Relaxed structures from a DFT study of these cases:
- a bilayer of WSSe (S-W-Se from the bottom) on WSSe (Se-W-S from the bottom) in AbA BcB stacking; at +4% biaxial strain, sites lettered from the bottom, anions in capitals
- a bilayer of WSSe (S-W-Se from the bottom) on WSSe (Se-W-S from the bottom) midway between AbA BcB and AbA CaC stacking; at +4% biaxial strain, sites lettered from the bottom, anions in capitals
- a bilayer of WSSe (S-W-Se from the bottom) on WSSe (Se-W-S from the bottom) in AbA AbA stacking; at +4% biaxial strain, sites lettered from the bottom, anions in capitals
- a bilayer of WSSe (S-W-Se from the bottom) on WSSe (Se-W-S from the bottom) sliding from AbA BcB to AbA CaC stacking; at +4% biaxial strain, sites lettered from the bottom, anions in capitals
- a bilayer of WSSe (S-W-Se from the bottom) on WSSe (Se-W-S from the bottom) with its upper layer shifted 1/6 of the cell's long diagonal from AbA AbA stacking; at +4% biaxial strain, sites lettered from the bottom, anions in capitals
- a bilayer of WSSe (S-W-Se from the bottom) on WSSe (Se-W-S from the bottom) with its upper layer shifted 5/12 of the cell's long diagonal from AbA AbA stacking; at +4% biaxial strain, sites lettered from the bottom, anions in capitals

They can include metastable forms, forms that only their symmetry keeps from distorting, and reference structures, such as a clean host or a free molecule. Many lattices were held, and may come from another functional.

A free-standing sheet (2 S, 2 Se and 2 W atoms), relaxed in r2SCAN+rVV10:
6
Lattice="2.9152 -1.6831 0 2.9152 1.6831 0 0 0 24" pbc="T T F"
Se 0 0 6.997
W 1.943 0 8.653
S 0 0 10.143
S 0 0 13.857
W 1.943 0 15.347
Se 0 0 17.003

A free-standing sheet (2 S, 2 Se and 2 W atoms), relaxed in r2SCAN+rVV10 with the layers' lateral shift held:
6
Lattice="2.9152 -1.6831 0 2.9152 1.6831 0 0 0 24" pbc="T T F"
Se 0.003 0 7.136
W 1.944 0 8.793
S 5.827 0 10.282
S 0.975 0 13.718
W 2.915 0 15.207
Se 0.969 0 16.864

A free-standing sheet (2 S, 2 Se and 2 W atoms), relaxed in r2SCAN+rVV10:
6
Lattice="2.9152 -1.6831 0 2.9152 1.6831 0 0 0 24" pbc="T T F"
Se 0 0 7.334
W 1.943 0 8.99
S 0 0 10.479
S 1.943 0 13.521
W 3.887 0 15.009
Se 1.943 0 16.666

A free-standing sheet (2 S, 2 Se and 2 W atoms), relaxed in r2SCAN+rVV10 with the layers' lateral shift held:
6
Lattice="2.9152 -1.6831 0 2.9152 1.6831 0 0 0 24" pbc="T T F"
Se 5.829 0 7.302
W 1.943 0 8.958
S 0.001 0 10.447
S 2.428 0 13.553
W 4.373 0 15.042
Se 2.431 0 16.698

A free-standing sheet (2 S, 2 Se and 2 W atoms), relaxed in r2SCAN+rVV10 with the layers' lateral shift held:
6
Lattice="2.9152 -1.6831 0 2.9152 1.6831 0 0 0 24" pbc="T T F"
Se 0 0 7.278
W 1.944 0 8.934
S 0 0 10.423
S 2.915 0 13.577
W 4.859 0 15.066
Se 2.915 0 16.722

A free-standing sheet (2 S, 2 Se and 2 W atoms), relaxed in rev-vdW-DF2:
6
Lattice="2.9124 -1.6815 0 2.9124 1.6815 0 0 0 24" pbc="T T F"
Se 0 0 7.011
W 1.942 0 8.685
S 0 0 10.186
S 0 0 13.814
W 1.942 0 15.315
Se 0 0 16.989

A free-standing sheet (2 S, 2 Se and 2 W atoms), relaxed in rev-vdW-DF2 with the layers' lateral shift held:
6
Lattice="2.9124 -1.6815 0 2.9124 1.6815 0 0 0 24" pbc="T T F"
Se 0.003 0 7.146
W 1.942 0 8.82
S 5.821 0 10.321
S 0.974 0 13.679
W 2.912 0 15.179
Se 0.968 0 16.854

A free-standing sheet (2 S, 2 Se and 2 W atoms), relaxed in rev-vdW-DF2:
6
Lattice="2.9124 -1.6815 0 2.9124 1.6815 0 0 0 24" pbc="T T F"
Se 0 0 7.347
W 1.942 0 9.021
S 0 0 10.522
S 1.942 0 13.479
W 3.883 0 14.979
Se 1.942 0 16.653

A free-standing sheet (2 S, 2 Se and 2 W atoms), relaxed in rev-vdW-DF2 with the layers' lateral shift held:
6
Lattice="2.9124 -1.6815 0 2.9124 1.6815 0 0 0 24" pbc="T T F"
Se 5.823 0 7.314
W 1.942 0 8.988
S 0.002 0 10.489
S 2.425 0 13.512
W 4.369 0 15.012
Se 2.428 0 16.686

A free-standing sheet (2 S, 2 Se and 2 W atoms), relaxed in rev-vdW-DF2 with the layers' lateral shift held:
6
Lattice="2.9124 -1.6815 0 2.9124 1.6815 0 0 0 24" pbc="T T F"
Se 0 0 7.29
W 1.942 0 8.964
S 0 0 10.465
S 2.912 0 13.535
W 4.854 0 15.036
Se 2.912 0 16.71

A free-standing sheet (2 S, 2 Se and 2 W atoms), relaxed in optB86b-vdW:
6
Lattice="2.9105 -1.6804 0 2.9105 1.6804 0 0 0 24" pbc="T T F"
Se 0 0 7.007
W 1.94 0 8.682
S 0 0 10.183
S 0 0 13.817
W 1.94 0 15.318
Se 0 0 16.993

A free-standing sheet (2 S, 2 Se and 2 W atoms), relaxed in optB86b-vdW with the layers' lateral shift held:
6
Lattice="2.9105 -1.6804 0 2.9105 1.6804 0 0 0 24" pbc="T T F"
Se 0.003 0 7.14
W 1.941 0 8.815
S 5.817 0 10.316
S 0.974 0 13.684
W 2.91 0 15.185
Se 0.967 0 16.86

A free-standing sheet (2 S, 2 Se and 2 W atoms), relaxed in optB86b-vdW:
6
Lattice="2.9105 -1.6804 0 2.9105 1.6804 0 0 0 24" pbc="T T F"
Se 0 0 7.336
W 1.94 0 9.01
S 0 0 10.512
S 1.94 0 13.489
W 3.881 0 14.989
Se 1.94 0 16.665

A free-standing sheet (2 S, 2 Se and 2 W atoms), relaxed in optB86b-vdW with the layers' lateral shift held:
6
Lattice="2.9105 -1.6804 0 2.9105 1.6804 0 0 0 24" pbc="T T F"
Se 5.819 0 7.304
W 1.94 0 8.979
S 0.002 0 10.48
S 2.424 0 13.52
W 4.366 0 15.021
Se 2.427 0 16.696

A free-standing sheet (2 S, 2 Se and 2 W atoms), relaxed in optB86b-vdW with the layers' lateral shift held:
6
Lattice="2.9105 -1.6804 0 2.9105 1.6804 0 0 0 24" pbc="T T F"
Se 0 0 7.278
W 1.941 0 8.953
S 0 0 10.454
S 2.911 0 13.546
W 4.851 0 15.047
Se 2.91 0 16.722

A free-standing sheet (2 S, 2 Se and 2 W atoms), relaxed in LDA:
6
Lattice="2.8739 -1.6593 0 2.8739 1.6593 0 0 0 24" pbc="T T F"
Se 0 0 7.036
W 1.916 0 8.693
S 0 0 10.178
S 0 0 13.822
W 1.916 0 15.307
Se 0 0 16.964

A free-standing sheet (2 S, 2 Se and 2 W atoms), relaxed in LDA with the layers' lateral shift held:
6
Lattice="2.8739 -1.6593 0 2.8739 1.6593 0 0 0 24" pbc="T T F"
Se 0.003 0 7.195
W 1.916 0 8.852
S 5.745 0 10.337
S 0.961 0 13.663
W 2.874 0 15.148
Se 0.956 0 16.805

A free-standing sheet (2 S, 2 Se and 2 W atoms), relaxed in LDA:
6
Lattice="2.8739 -1.6593 0 2.8739 1.6593 0 0 0 24" pbc="T T F"
Se 0 0 7.439
W 1.916 0 9.096
S 0 0 10.582
S 1.916 0 13.418
W 3.832 0 14.904
Se 1.916 0 16.561

A free-standing sheet (2 S, 2 Se and 2 W atoms), relaxed in LDA with the layers' lateral shift held:
6
Lattice="2.8739 -1.6593 0 2.8739 1.6593 0 0 0 24" pbc="T T F"
Se 5.746 0 7.402
W 1.916 0 9.059
S 0.002 0 10.545
S 2.393 0 13.455
W 4.311 0 14.941
Se 2.396 0 16.598

A free-standing sheet (2 S, 2 Se and 2 W atoms), relaxed in LDA with the layers' lateral shift held:
6
Lattice="2.8739 -1.6593 0 2.8739 1.6593 0 0 0 24" pbc="T T F"
Se 0 0 7.37
W 1.916 0 9.028
S 0 0 10.513
S 2.874 0 13.487
W 4.79 0 14.972
Se 2.874 0 16.63

A free-standing sheet (2 S, 2 Se and 2 W atoms), relaxed in r2SCAN+rVV10 with the layers' lateral shift held:
6
Lattice="2.9152 -1.6831 0 2.9152 1.6831 0 0 0 24" pbc="T T F"
Se 2.915 1.679 7.216
W 1.944 -0.001 8.872
S 2.915 -1.679 10.361
S 2.915 0.416 13.639
W 4.859 0.421 15.128
Se 2.915 0.425 16.784
